[LAK on r2SCAN geometries] underdense amorphous InGaZnO4 of density 5.24 g/cm³, O atom (bonded to 1 In, 1 Ga and 2 Zn; 3.01 Å from the defect) at interstitial H (charge -1; as a hydroxyl; nearest metals Zn at 2.4 Å, In at 2.6 Å, In at 3.0 Å, Ga at 3.2 Å and Ga at 3.2 Å) (remark: such values missed their lab check; a learned potential made the glass; metals trap two of the electrons, and in HSE06 such forms are almost never as stable as charge +1; includes a lasting rearrangement of the glass; the sign means little, as η is near 1): quadrupole coupling C_Q of ¹⁷O = -2.31 MHz